Calculated properties

| formula | system | theory | remark | potential energy change at 48.8 fs [eV] | potential energy change at 89.7 fs [eV] | potential energy change at 467.7 fs [eV] |
|---|---|---|---|---|---|---|
| Si(100)-(2×1) with Br-saturated dimers (1 Br on each dimer Si) | one impact of a neutral 25 eV Ar atom, incident along the normal, aimed at a point 0.1 Å from the highest atom, which is Br, on a line that passes 0.10 Å from Br 2.1 Å above the top and 0.70 Å from Si at the top, slab at 0 K, depths below the host's highest atom, negative above it | r2SCAN molecular dynamics | one trajectory, not a mean | 3.56 | 9.10 | 8.99 |